Calculated properties

GGA-PBEsol gives the NbFr₂Br₆ (110) surface (Fm3̄m, cubic) (t_film = 15.2 Å) a surface energy of 0.10 J/m2.

optB86b-vdW predicts that the Hg₂MgTe₃ (010) surface (Cc, monoclinic) (t_film = 20.6 Å) has an ionization energy of 5.18 eV.

HSE gives a neutral vacancy on the O sublattice (site 1 of 8) in TiNb₂HfO₈ (Pm, monoclinic) (24-atom supercell, referenced to the pure elements) (remark: doubtful: it includes the strain energy of another functional's geometry) a defect formation energy of 5.43 eV.

PET-OMat-S (machine-learned potential) predicts that Cd2Zn2Hg2S5Te (P1) has an energy of formation of -0.48 eV/atom.

HSE predicts that the ordered CdSe₀.₆Te₀.₄ (010) surface (R3m, rhombohedral) (t_film = 6.6 Å) has an ionization energy of 5.97 eV.

r²SCAN predicts that a Re substitutional on In in perovskite InLaO₃ (with 25% rhenium) (remark: doubtful: two programs disagree under PBEsol) has a largest spin moment on one atom of 1.194 μB.

MS-B86bl predicts that Sr substituting for Ca (15-fold site) in Ca2Ni12P7 (P-6) (1 in 4) (remark: doubtful: it includes the strain energy of another functional's geometry) has a substitution energy of 0.78 eV.

HSE predicts that a Bi substitutional on Sb (site 3 of 3) in In₆P₂AsSb₃ (Pm, monoclinic) (site fraction 1/6) (remark: doubtful: it includes the strain energy of another functional's geometry) has a substitution energy of 0.48 eV.

r²SCAN gives a Si substitutional on Al (8-fold site) in Al₄ZnIr₅ (P4/mmm, tetragonal) (site fraction 1/16) a density of states within about 0.4 eV of the Fermi level of 0.192 states/eV per atom.

PET-OMat-S (machine-learned potential) predicts that D03 WTa3 (Fm-3m) has a volume of 17.6 Å³/atom.

LDA gives a neutral In vacancy in InCuGa2O4 (C2/m) (32-atom cell, from the pure elements) (remark: doubtful: it includes the strain energy of another functional's geometry) a defect formation energy of 0.92 eV.

r²SCAN gives the VScO₃ (0001) surface (R3̄, rhombohedral) (t_film = 9.3 Å) a work function of 4.92 eV.

HSE gives TiSn2 (Fddd) a calculated band gap of 0.00 eV.

GGA-PBEsol gives Cd₂OTe (I4̄2d, tetragonal) a volume of 23.3 Å³/atom.

mBEEF predicts that Pd₂La₂Mg₃ (C2/m, monoclinic) (remark: doubtful: it includes the strain energy of another functional's geometry) has an energy of formation of -0.64 eV/atom.

HSE gives the PdRu₆Nb₅ (001) surface (Immm, orthorhombic) (t_film = 6.4 Å) a density of states within about 0.2 eV of the Fermi level of 0.629 states/eV per atom.